First-principles data

Within r2SCAN, t-phase Hf$_{0.5}$Zr$_{0.5}$O$_2$ (space group P42/nmc) with 25 cation% Ge (0 GPa, Hf$_{12}$Zr$_{12}$Ge$_8$O$_{64}$ quasirandom supercell, single configuration) (remark: the same calculation in r2SCAN+rVV10 missed its lab check; the tetragonal cell is distorted, and is tetragonal only on average; the cell is held, and may deform if free) is found to have a mean static dielectric constant at fixed strain of 26.6, a lowest principal clamped static permittivity ε^S of 16.9, an intermediate principal static dielectric constant at constant strain of 28.8 and a greatest principal value of the static relative permittivity tensor at zero strain change of 34.1.